Computed values

The (10-1) facet of ReP<sub>2</sub> in C2/m was studied in r²SCAN, where its work function Φ equals 5.2 eV.

The (111) surface of B33 HfNi in Cmcm (no spin) was studied in r²SCAN, where its work function Φ equals 4.1 eV.

PbZrO3 in Ima2 was studied in r²SCAN, where its theoretical density equals 8.02 g cm⁻³, its energy above the lowest-energy combination of other phases equals 34 meV/atom and its cohesive energy E<sub>c</sub> equals 6.12 eV atom⁻¹. As measured, PbZrO3 (Pbam) has a density of 8.3 g/cm³.

Within r²SCAN, Ba<sub>2</sub>YNbO<sub>5</sub>(O<sub>2</sub>) in Cm is found to have a theoretical density of 5.86 g cm⁻³ and a cohesive energy E<sub>c</sub> of 6.12 eV atom⁻¹.

Cs4AuH3 in Im-3m was studied in HSE06, where its computed band gap equals 2.1 eV.

Within r²SCAN, Sc2Cu2In in P4/mbm is found to have a ΔH<sub>f</sub> of -0.4 eV atom⁻¹.

Within HSE06+D3, CsAs<sub>4</sub>O<sub>6</sub>F in C2/m is found to have a ΔH<sub>f</sub> of -1.5 eV atom⁻¹.

Within r²SCAN, CaMgPd in Pnma is found to have a magnetization M of 0.0 Bohr magnetons per atom.

Within r²SCAN (on a learned potential's structures, which DFT didn't relax again where its forces were small, with any size correction from that potential's own relaxations), calcite (CaCO<sub>3</sub>) (ion: Ca, by: vacancy, directions: 3) is found to have a calcium vacancy migration energy for three-dimensional diffusion of 1.33 eV.

KPF<sub>6</sub> in R-3 was studied in r²SCAN, where its ΔH<sub>f</sub> equals -3.0 eV atom⁻¹. Experiment gives KPF6 (phase not stated) a formation enthalpy of -2350.6 kJ/mol, or -3.0453 eV/atom.

diamond NV⁻ (back-site Si, ¹³C abundance 0.53%, ²⁹Si abundance 10%) at strain ε = (+0.1, +0.1, 0)% was studied in r²SCAN hyperfine tensors in a cluster-correlation expansion, where its spin dephasing time T<sub>2</sub>* equals 3.26 µs and its transverse relaxation time T<sub>2</sub> equals 1.83 ms.

Within r²SCAN+rVV10, NbO<sub>2</sub>(NO<sub>3</sub>) in P2<sub>1</sub>/m is found to have an atomic volume of 13 Å3/atom.